At the level of a mean-field microkinetic model on rev-vdW-DF2 (worse than guessing on published processes), the thermal ALD cycle Ni(CH2CHCH2)2 / purge / O3 / purge for Ni on Ni(111) (doses: 10 Pa for 2 s then 100 Pa for 10 s, with 5 s purges) (remark: this model missed its lab check; the growth of metal is probably false, as such processes give oxides; may miss an oxide, with no Hubbard U; the model has no sink for the precursor's carbon, so any that stays limits growth; saturation is unsure, as dense layers rebuild the surface; no growth of Ni, with solid C favoured; that may be false, as this functional puts deposition too far uphill) shows a net growth per cycle (GPC) of Ni at 100 °C of 0.00 atoms/nm². At the level of a mean-field microkinetic model on r2SCAN+rVV10//rev-vdW-DF2 (worse than guessing on published processes), thermal ALD of NiSi on Ni/Si-terminated NiSi(010) (axes b < a < c) from Ni(CO)4, then SiH2Cl2 (doses: 10 Pa for 2 s then 100 Pa for 10 s, with 5 s purges) (remark: this model missed its lab check; growth from the precursor alone may be false; the model has no sink for the precursor's carbon, so any that stays limits growth; saturation is unsure, as dense layers rebuild the surface; unlimited, CVD-like growth from an endless supply of gas, off the film's composition, with solid C favoured; the outcome rests on a by-product's vapour pressure, which is very unsure) shows a net growth per cycle (GPC) of Ni at 400 °C of 15000 atoms/nm² and a net growth per cycle (GPC) of Si at 400 °C of 26 atoms/nm². At the level of a mean-field microkinetic model on rev-vdW-DF2 (worse than guessing on published processes), thermal ALD of NiSi2 on Si-terminated NiSi2(111) from Ni(EtCp)2, then SiCl4, then H2 (doses: 10 Pa for 2 s then 100 Pa for 10 s then 100 Pa for 10 s, with 5 s purges) (remark: this model missed its lab check; growth from the precursor alone may be false; the model has no sink for the precursor's carbon, so any that stays limits growth; saturation is unsure, as dense layers rebuild the surface; no growth of NiSi2; that may be false, as this functional puts deposition too far uphill) shows a net growth per cycle (GPC) of Ni at 100 °C of 0.066 atoms/nm² and a net growth per cycle (GPC) of Si at 100 °C of 0.00 atoms/nm².